DFT results

glassy La2O3, reaction La-O + CH3OH → La-OCH3 + H-O of one molecule with one La-O bond, lowest of all such bonds tested
functional: rev-vdW-DF2 on r2SCAN+rVV10 geometries
remark: the same calculation in r2SCAN+rVV10 missed its lab check on reaction energies; a learned potential made the glass; the search is unsure in glasses with a metal; may be too high, as the bonds picked for it gave no value; the attacked bond doesn't fully break
energy change on reaction, starting from the free gas and the gas-free glass (negative when favoured): -0.73 eV

reaction Ti(CH3NCH2)(N(CH3)2)3* → Ti(N(CH3)2)3* + CH3NCH2* on Si/Ti-terminated C54-TiSi2(131) (axes a < b < c)
functional: rev-vdW-DF2
remark: this method puts whole depositions too far uphill
reaction energy at infinite separation of the adsorbed species: -1.25 eV

NH2* + O* → NH* + OH* step on the (0001) surface of Ti5Si3 with mixed Si/Ti termination
functional: rev-vdW-DF2
remark: not checked against measurements; the program warned about an electronic state; an adsorbed atom has sunk below the surface
reaction energy at infinite separation of the adsorbed species: 0.66 eV

reaction Ni(tmeda)Cl* + AlH(CH3)2Cl* → Ni(tmeda)(CH3)Cl* + AlH(CH3)Cl* on Al-terminated Ni2Al3(10-11), tmeda: tetramethylethylenediamine
functional: rev-vdW-DF2
remark: this method puts whole depositions too far uphill; a bond is so stretched that an adsorbate may be little more than its pieces
reaction energy at infinite separation of the adsorbed species: 0.27 eV

(100)-(2×1) Si0.5Ge0.5 with one F on each dimer atom, etch step (*Ge)GeF3 + F2(g) → *GeF + GeF4(g) (F2 breaking the last Ge-Ge back bond; once the site has reacted with 2 F2), surface unit cell of 1.22 nm²
functional: ωB97M-V//r2SCAN+rVV10
remark: not checked against measurements; one random arrangement of the alloy
net reaction energy including product desorption, relative to the separated reactants: -5.21 eV

c-[C(CH3)(O)CHCHCHCH]* + O* → c-[C(CH3)(O)CHCCHCH]* + OH* on Rh(100)
functional: RPBE//rev-vdW-DF2
remark: not checked against measurements
reaction energy at infinite separation of the adsorbed species: 0.41 eV

CH3C(CH)(CH3)NH2 + O → CH3C(C)(CH3)NH2 + OH reaction with all species adsorbed on W(110)
functional: optB88-vdW//rev-vdW-DF2
remark: not checked against measurements
reaction energy at infinite separation of the adsorbed species: 0.58 eV

reaction Co(Me-amd)2* + H* → Co(Me-amd)* + HMe-amd* on Co/Si-terminated CoSi2(110), HMe-amd: N,N'-dimethylacetamidine, Me-amd: N,N'-dimethylacetamidinate
functional: rev-vdW-DF2
remark: this method puts whole depositions too far uphill
reaction energy at infinite separation of the adsorbed species: -2.24 eV